crystal & symmetry & functional & remark & energy of mixing from LaOH and YOH in the P4/nmm structure [meV/atom] \\
\hline
Y$_7$LaO$_8$H$_8$ & P4mm & vdW-DF-cx & doubtful: it includes the strain energy of another functional's geometry & 10.58 \\
Y$_3$La$_5$O$_8$H$_8$ & P-4m2 & LDA & doubtful: it includes the strain energy of another functional's geometry & 18.09 \\